First-principles data

formula & symmetry & case & functional & remark & result \\
\hline
C1 (CaF2-type) CoSi$_2$ with Ru substituted on Co sites at the Σ11 (113)[1$\bar{1}$0] symmetric tilt grain boundary & - & areal solute density 1/0.94 nm⁻² & RPBE & not checked against measurements; the fracture surfaces are metastable & change in Griffith work of interfacial separation per solute atom (Rice-Wang, negative if embrittling), solute at the energetically preferred site on either fracture surface 0.32 eV \\
bare Ru(0001) & - & reaction [C11H19O2]* + Hf(NMe2)4 → NMe2* + [C11H19O2]Hf(NMe2)3* (Hf(NMe2)4 = tetrakis(dimethylamido)hafnium) at a full inhibitor layer of 2,2,6,6-tetramethyl-3,5-heptanedione (enol) (bound by Hthd → C11H19O2* + ½ H2; 1.9 per nm²), 1.57 nm² cell, gas at 10 Pa & transition-state theory on r²SCAN+rVV10 & not checked against measurements; from a constrained structure, not a true saddle; the final products' energy is unknown; with estimated vibrations & log10 of net reaction events per site per second at 150 °C, disregarding competing reactions -35.1; log10 of net reaction events per site per second at 250 °C, disregarding competing reactions -29.7; log10 of net reaction events per site per second at 350 °C, disregarding competing reactions -25.9 \\
gas-phase reaction Ta(NtBu)Et3 → Ta(NtBu)HEt2 + C2H4 & - & - & PBE0-D3(BJ) & - & absolute value of the TS imaginary frequency 121 1/cm; r‡(C···H), breaking 1.931 Å; r‡(Ta···C), breaking 2.525 Å; d(Ta-H) of the forming bond in the transition state 1.813 Å \\
HfZrO4 & P21 & Ta on Hf's site, an ordered alloy & hybrid DFT (HSE06) & this method missed its lab check & maximum stable charge state, q$_{max}$ 1 e; lowest thermodynamically stable charge state -3 e \\
an adlayer of atomic O on Si-terminated HfSi(210) (axes b < c < a) & - & 1.07 nm² cell & optB88-vdW//rev-vdW-DF2 & not checked against measurements & mean energy of formation per adsorbate from O$_2$(g) at 13.1 per nm² -4.06 eV; mean energy of formation per adsorbate from O$_2$(g) at 15.0 per nm² -4.03 eV \\
reaction Ir(Me-amd)* + H* → Ir* + HMe-amd* on Si-terminated IrSi(011) (axes b < a < c) & - & HMe-amd: N,N'-dimethylacetamidine, Me-amd: N,N'-dimethylacetamidinate & harmonic transition-state theory on rev-vdW-DF2 & this method missed its lab check on barriers; the saddle is only one stage's, and another may be higher; a lower minimum lies just before the saddle; DFT didn't follow the whole path & log10 k$_{fwd}$ (s⁻¹ per site, unit coverages) at 200 °C 1.9; log10 k$_{fwd}$ (s⁻¹ per site, unit coverages) at 300 °C 3.8; log10 k$_{fwd}$ (s⁻¹ per site, unit coverages) at 400 °C 5.2 \\
OsAl & Pm$\bar{3}$m & osmium on the aluminum site (Os$_{Al}$) & RPBE + defect scattering theory & not checked against measurements; spin-orbit coupling would change it; it's magnetic in only some functionals & dρ_0/dc (c → 0) 6.33 μΩ cm per at.% \\
non-crystalline Al$_2$O$_3$ with 7.2 F atoms per square nanometre & - & reaction Al* + 3 F* + SiCl4(g) → Al vacancy + AlF2Cl(g) + SiFCl3(g) at a top Al atom (originally bonded to 2 O and 2 F), in-plane supercell area: 1.11 nm2 & HSE06-D3(BJ)//r²SCAN+rVV10 & r2SCAN+rVV10 missed its lab check on which materials etch; one patch of a glass that a learned potential made; the surface is metastable, as it has a lower form & overall reaction energy, normalised to the number of atoms removed 2.93 eV \\
SiH$_2$Cl coadsorbed with a pre-existing N(CH$_3$)$_2$ adlayer (3.7 per nm²) on Si-terminated C54-TiSi$_2$(111) & - & periodic surface cell of 1.36 square nanometres & optB88-vdW//rev-vdW-DF2 & the same calculation in rev-vdW-DF2 missed its lab check on clean surfaces; the layer rearranges into a higher form than its reference, and a lower one may exist & E$_f$ [SiH$_4$(g)/HCl(g)/H$_2$(g) reference] -1.00 eV; ΔΔE_ads vs. clean surface (positive = weaker binding) 0.35 eV \\
conversion of adsorbed Al(CH$_3$)$_3$Cl and adsorbed ScCl$_2$ into adsorbed Al(CH$_3$)$_2$Cl and adsorbed Sc(CH$_3$)Cl$_2$ on Al/Sc-terminated Al$_3$Sc(111) & - & - & RPBE//rev-vdW-DF2 & an adsorbate has partly split; the saddle is only one stage's, and another may be higher; DFT didn't follow the whole path & energy barrier measured from the isolated adsorbed reactants 0.20 eV \\
α-cristobalite SiO$_2$(101) with 4.9 Q3 silanols per nm² & - & etch step (*CH2)2(*O)SiF + HF(g) + NH3(g) → (*CH2)(*O)SiF2 + *CH3 + NH3(g) (HF breaking the Si-C back bond, with NH3 as the proton's relay; CH2 in place of two of the site's O neighbours), in-plane supercell area: 1.63 nm2 & r²SCAN+rVV10 & the saddle covers only a later part of the step & ν$_{imag}$ of the transition state (lower bound) 933 1/cm \\
Hf-substituted SrHfO$_3$ perovskite (1 Hf replacing Sr, 1 Sr vacancy, 8-f.u. cell) & - & lowest arrangement found, stress-free, space group Pmm2, pseudocubic axes a ≤ b ≤ c, single domain at 0 K and fixed strain & r²SCAN+rVV10 with PBEsol's Born charges and ε∞ & this method missed its lab check & average static permittivity ⟨ε$_s$⟩ 25.5; static κ along the a axis 30.1; static dielectric tensor component ε$_{bb}$ 23.4; static dielectric constant along c 23.1 \\
amorphous 1:1:2 indium-gallium-zinc oxide & - & O atom (neighbours Ga at 1.81 Å (which has 4 O), In at 2.04 Å (5 O), In at 2.17 Å (6 O)), defect-free, quenched sample 4, rearranged to a lower-energy structure, broadened by 1 eV, energy axis aligned to the experimental ZnO peak & r²SCAN with a full core hole & not checked against measurements; a learned potential made the glass & O K-edge absorption cross section at the 1st of 3 peaks 0.92 Mb; O K-edge absorption cross section at the 2nd of 3 peaks 0.80 Mb; σ$_{abs}$ at the 3rd of 3 O K-edge peaks 0.81 Mb \\
HCOOH* dissociation to COOH* + H* at the (110) surface of tungsten & - & - & rev-vdW-DF2 & this method missed its lab check & activation energy from the adsorbed reactant 0.50 eV; saddle-point energy with respect to the gaseous reactant -1.30 eV \\
t-Hf$_{0.5}$Zr$_{0.5}$O$_2$:Ba (P42/nmc) with 6.25% Ba on the cation sublattice and 3.12% charge-compensating V_O on the O sublattice & - & fully relaxed Hf$_{15}$Zr$_{15}$Ba$_2$O$_{62}$ supercell, one special quasi-random structure & hybrid DFT (HSE06) & not checked against measurements; the tetragonal cell is distorted, and is tetragonal only on average & average ion-clamped dielectric constant ε$_∞$ 4.49 \\
Zr$_5$Sn$_3$Se & P6$_3$/mcm & r2SCAN-relaxed structure & r²SCAN + spin-orbit coupling & - & resistivity–mean free path product for transport along a, constant-λ approximation 48.2 ×10⁻¹⁶ Ω m²; ρ₀λ product along c (constant mean free path approximation) 24.9 ×10⁻¹⁶ Ω m²; ρ·λ (constant-MFP model, with ρ taken as 3/Tr σ) 36.7 ×10⁻¹⁶ Ω m² \\
gas-phase silylation Sc(MeCp)3 + SiH4 → Sc(MeCp)2(SiH3) + MeCpH & - & MeCpH: 1-methylcyclopentadiene & ωB97M-V//ωB97X-D3(BJ) & not checked against measurements & ΔH of reaction at 298 K 94.7 kJ mol⁻¹; reaction free energy ΔG at 100 °C and 1 bar 68.8 kJ mol⁻¹; reaction free energy ΔG at 200 °C and 1 bar 61.9 kJ mol⁻¹; reaction free energy ΔG at 300 °C and 1 bar 55.1 kJ mol⁻¹; reaction free energy ΔG at 400 °C and 1 bar 48.2 kJ mol⁻¹ \\
hydroxylated MgO(111) surface with 13.1 bridging OH groups per nm² & - & C atom (in C2F3O2; bonded to 3 F and C) of the adsorbed product of the step OH* + CF3COOH → O2CCF3* + H2O, surface concentration Γ = 1.09 nm⁻² & r²SCAN+rVV10 & the product may have lower forms & minimum bond distance r$_{min}$(C–F) 1.33 Å; max. C-F bond distance 1.36 Å; bonded C–C distance 1.57 Å; height relative to the topmost heavy atom of the surface before adsorption 2.6 Å \\
W(CO)$_6$ on the AlN(0001) surface with 3/4 ML NH$_2$ and 1/4 ML NH$_3$ on the top Al atoms & - & undissociated, 1.00 molecules/nm² & r²SCAN+rVV10 & the slab has an unscreened polarization field & net Bader charge of the adsorbate -0.03 e; ΔE$_{vac}$ on adsorption 0.28 eV \\
amorphous In-Ga-Zn oxide (In:Ga:Zn = 1:3:6) & - & Zn atom (neighbours O at 1.94, 1.98 and 2.05 Å; nearest metal Ga at 2.55 Å; 1.72 Å from the defect) at an O vacancy (charge +1; the missing O was bonded to 1 Ga and 2 Zn; nearest metals Ga at 1.6 Å, Zn at 1.7 Å, Zn at 2.6 Å, Ga at 3.0 Å and Zn at 3.7 Å) & HSE06 on r²SCAN geometries & a learned potential made the glass; this form is never the stable one in HSE06 & s-orbital spin population in the atom's PAW sphere 0.074 electrons; atomic p spin population (PAW sphere) 0.074 electrons; spin-up minus spin-down d occupation in the atom's PAW sphere 0.009 electrons \\
hydroxylated ($\bar{1}$11) surface of monoclinic ZrO$_2$, with 4.5 bridging OH groups per nm² & - & reaction Ru(tmm)(CO)3 → Ru(tmm)(CO)2* + CO (Ru(tmm)(CO)3 = tricarbonyl(trimethylenemethane)ruthenium) at a full inhibitor layer of (dimethylamino)trimethylsilane (bound by SiMe3(NMe2) + H* → SiC3H9* + C2H7N; 3.0 per nm²), 1.33 nm² periodic slab model & r²SCAN+rVV10 & not checked against measurements; from a constrained structure, not a true saddle & E$_{TS}$ − E(separated reactants) 3.50 eV; ΔE‡ (from the adsorbed state) 3.95 eV; inhibitor-induced shift in transition-state energy (inhibited minus uninhibited surface, each at its best site) 2.80 eV \\
the gas-phase dissociative electron attachment e⁻ + GaH3(OMe2) → GaH3⁻ + Me2O & - & - & r²SCAN-D4//ωB97X-D3(BJ) & not checked against measurements & 0 K thermochemical threshold energy 0.23 eV \\
wurtzite ZnO & P63mc & Be on Zn's site, neutral, 1e20 defects/cm³ & r²SCAN + T-matrix and Boltzmann transport & this method missed its lab check & κ$_L$ (⊥ c, 300 K) 37.3 W/m·K; c-axis lattice thermal conductivity κ$_L$ at room temperature 41.3 W/m·K \\
the reaction Mo(N(CH3)2)4* → Mo(N(CH3)2)3* + N(CH3)2* on Si-terminated tetragonal MoSi2(112) precovered with 15.7 Si per nm² & - & 1.65 nm² cell & rev-vdW-DF2 & this method missed its lab check on clean surfaces' barriers; the barrier may be too high, as the path starts above the reactants' lowest state; the search may have missed a lower arrangement of the layer; the layer is metastable; the clean surface's value is doubtful; the clean surface's cell may differ in width; it binds differently on the clean surface & change in transition-state energy from the clean surface, with both energies relative to the gas -0.94 eV \\
cubic BAs & F$\bar{4}$3m & interstitial hydrogen (H$_{i}$), at the global minimum of its migration energy profile & DFT (r2SCAN) & not checked against measurements & Ω$_{rel}$ for q = +1 with E$_F$ at the valence-band maximum 8.3 Å^3; trace of the relaxation volume tensor for q = +1, E$_F$ at the CBM 7.2 Å^3 \\
amorphous 1:1:4 indium-gallium-zinc oxide & - & O atom (bonded to 1 In and 3 Zn; 2.61 Å from the defect) at interstitial H (charge -1; as a hydroxyl; nearest metals Zn at 2.2 Å, Zn at 2.4 Å, Zn at 2.4 Å, Ga at 2.6 Å and In at 2.9 Å) & DFT (r2SCAN) & such values missed their lab check; a learned potential made the glass; it may ionize in a larger cell; metals trap two of the electrons, and in HSE06 such forms are almost never as stable as charge +1 & ¹⁷O quadrupole coupling C_Q (eQV_zz/h) -1.60 MHz; η (EFG) 0.81 \\
reduced-density amorphous InGaZnO$_4$ (ρ = 5.24 g cm⁻³) & - & O atom (bonded to 2 In and 2 Zn; 3.89 Å from the defect) at interstitial H (charge +1; as a hydroxyl; nearest metals In at 2.6 Å, Zn at 2.6 Å, Ga at 2.7 Å, In at 2.8 Å and Zn at 2.8 Å) & DFT (r2SCAN) & not checked against measurements; a learned potential made the glass; without the cell's charged background, about 0.2 eV higher per unit of positive charge; with the core hole its sign may differ & ΔE$_B$(O 1s, initial state) with respect to the pristine-film O average -0.08 eV; initial-state ΔBE(O 1s) vs. the same atom without the defect 0.21 eV \\
(110) twin grain boundary in MnP-type NiSi decorated with interstitial N atoms & - & areal solute density 2.94 atoms/nm² & LAK + Landauer transport & the same calculation in r2SCAN missed its lab check on pure metals' clean boundaries & excess specific resistance relative to the clean boundary 0.81 fΩ m²; resistance-area product 2.00 fΩ m²; mean reflection coefficient for electrons 54.5 %; Landauer conductance per unit area 0.2727 ×10¹⁵ S/m² \\
gas-phase dissociative electron attachment e⁻ + MoO(acac)2 → MoO(acac) + acac⁻ & - & acac: acetylacetonato & r²SCAN-D4//ωB97X-D3(BJ) & not checked against measurements; a ground state's spin is unsure & 0 K thermochemical threshold energy 1.34 eV \\
C40 NbSi2(0001) / 7 atomic planes of N-terminated rock-salt TiN(111) / C40 NbSi2(0001) junction & - & bottom-to-top order, 3:7:3 commensurate interface supercell (surface cells per layer), max. strain 3.3%, layer-to-layer twist of close-packed rows 17°, then 17° & r²SCAN + Landauer transport & this method missed its lab check on sharp joins of pure metals; an idealized interface & resistance-area product 5.39 fΩ m²; mean reflection coefficient for electrons 65.6 %; Landauer conductance per unit area 0.1218 ×10¹⁵ S/m² \\
CF2 adsorbed on bare bixbyite In2O3(111) & - & coverage 0.56 per nm², intact & r²SCAN+rVV10 & electrons probably enter the slab's conduction band, so it's sensitive to the cell and method; a lower structure may have been missed; a bond of the surface opens & net Bader charge of the adsorbate 0.98 e; ΔE$_{vac}$ on adsorption -0.20 eV \\
amorphous SiOₓ with x = 1.5 (modelled as Si44O66) & - & reaction Si-Si + H2O → Si-OH + H-Si of one molecule with one Si-Si bond, at one 2.31 Å bond picked as typical, with the attacked Si bonded to 1 O and 3 Si, and the leaving Si to 3 O and 1 Si at angles of 105°, 111° and 116° to the bond, with the molecule beside it, before it reacts & r²SCAN+rVV10 & the glass is a bond-switching model & net Bader charge of the silicon atom under attack 1.07 e; Bader effective charge of the departing Si atom 2.31 e; net Bader charge on the reacting molecule's O -1.26 e; Bader effective charge of the H atom that undergoes transfer 0.63 e \\